La₂CaTe₄ (space group I4̄2d) by r2SCAN+rVV10 → theoretical E_g 1.55 eV
SO2 (space group Aea2) by HSE06+D3 → theoretical E_g 4.33 eV
Zr₂GeN₄ (space group Fd3̄m) by TASK → theoretical E_g 0.00 eV
La3O3(BO3) (space group P-3) by r2SCAN meta-GGA → theoretical E_g 3.01 eV
TaAlGaCsO₆ (space group I4₁/a) by HSE06 hybrid DFT → theoretical E_g 5.18 eV
ZnSc2O4 (space group Fd-3m) by an optimally tuned hybrid with spin-orbit coupling → theoretical E_g 5.67 eV
MgAg₂GeS₄ (space group I4̄2m) by HSE06 hybrid DFT → theoretical E_g 2.00 eV
Pt₃Li₂Ge (space group P3̄m1) by r2SCAN meta-GGA → theoretical E_g 0.00 eV
ScY₂Rb₃Se₆ (space group C2/m) by r2SCAN meta-GGA → theoretical E_g 2.12 eV
Al₄Ga₃AgTl₂S₁₂ (space group P1) by HSE06 hybrid DFT → theoretical E_g 2.93 eV
TaGaZn₂N₄ (space group I4̄) by HSE06 hybrid DFT → theoretical E_g 3.65 eV
ordered Ga₀.₇₅Al₁.₂₅O₃ (space group R3̄), spin-paired calculation by HSE06 hybrid DFT → theoretical E_g 5.98 eV
Hg2MnTe3 (space group Imm2) by r2SCAN meta-GGA → theoretical E_g 0.59 eV
gallium sesquitelluride (space group Imm2) by HSE06 hybrid DFT → theoretical E_g 0.95 eV; vs lab value: Ga2Te3 (sphalerite type, F-43m): band gap 1.1 eV
ZnAl3GeN5 (space group P21) by r2SCAN meta-GGA → theoretical E_g 2.96 eV
InSb₄Te₇ (space group P3̄m1) by r2SCAN+rVV10 → theoretical E_g 0.00 eV
2H-SnS2 (space group P-3m1) by HSE06 hybrid DFT → theoretical E_g 2.32 eV; vs lab value: band gap 2.1 eV (berndtite)
half-Heusler PbNiTi (space group F4̄3m) by HSE06 hybrid DFT → theoretical E_g 0.44 eV
scandium dioxide (space group C2/m) by r2SCAN meta-GGA → theoretical E_g 3.93 eV
praseodymium scandium oxide (space group Pnma) by HSE06 hybrid DFT (remark: 4f levels left out) → theoretical E_g 6.09 eV; vs lab value: band gap 4.74 eV
LaSc2CrTe6 (space group Cmc21) by HSE06 hybrid DFT → theoretical E_g 1.01 eV
ordered NiTe₀.₅S₁.₅ (space group P2₁) by r2SCAN+rVV10 → theoretical E_g 0.00 eV
stannous iodide (space group P4₂/mnm) by HSE06 hybrid DFT → theoretical E_g 1.59 eV; vs lab value: SnI2 (C2/m): band gap 2.4 eV
Sn₄GaTlK₂ (space group Cc) by HSE06 hybrid DFT → theoretical E_g 0.57 eV
MoTa₂O₈ (space group Cmm2) by DD-r2SCANH with spin-orbit coupling → theoretical E_g 3.11 eV
GeBr₂Cl₂ (space group F4̄3m) by HSE06 hybrid DFT → theoretical E_g 3.54 eV
Te2Se (space group P2/c) by r2SCAN meta-GGA → theoretical E_g 0.84 eV
ordered Ga₂SiAsTe₀.₅Se₁.₅ (space group P3m1) by vdW-DF3-opt2 → theoretical E_g 0.43 eV
AlMg₂CuTe₄ (space group I4̄2m) by HSE06 hybrid DFT → theoretical E_g 2.53 eV
FeGa2N3 (space group Cmc21) by HSE06 hybrid DFT → theoretical E_g 3.46 eV
inverse trirutile WV₂O₆ by r2SCAN+U+rVV10 → theoretical E_g 0.95 eV
VS₃ (space group P2₁/m) by HSE06 hybrid DFT → theoretical E_g 1.54 eV